Task: estimate the r2SCAN result for In3Ga2F9 [R-3c].
Answer: formation energy -2.40 eV/atom

Q: What does r2SCAN give for Fe5Ni5Ir2 [C2/m]?
A: The formation energy is -0.07 eV/atom.

Task: estimate the r2SCAN result for Mg4AgZn2 [R-3m].
Answer: formation energy -0.07 eV/atom

Q: What does r2SCAN give for RbNaMgP2O7 [Pna21]?
A: The formation energy is -2.62 eV/atom.

Q: What does r2SCAN+rVV10 give for Rb2AuH [Cmcm]?
A: The formation energy is -0.24 eV/atom.

Task: estimate the r2SCAN+rVV10 result for Cs3SmHo2S6 [C2/m].
Answer: formation energy -2.17 eV/atom

Q: What does r2SCAN give for Co4GaS8 [F-43m]?
A: The formation energy is -0.52 eV/atom.

Q: What does r2SCAN+rVV10 give for KInSe [Cmcm]?
A: The formation energy is -0.98 eV/atom.

Q: What does r2SCAN+U give for CsCrW2O8 [P-3m1]?
A: The formation energy is -2.28 eV/atom.

Q: What does r2SCAN+rVV10 give for Sr2GaBi5 [I4mm]?
A: The formation energy is -0.47 eV/atom.

Task: estimate the r2SCAN result for Pu2Rh3As [R-3m].
Answer: formation energy -0.83 eV/atom

Task: estimate the r2SCAN result for Sc3PdGa2AlGe2 [Amm2].
Answer: formation energy -0.80 eV/atom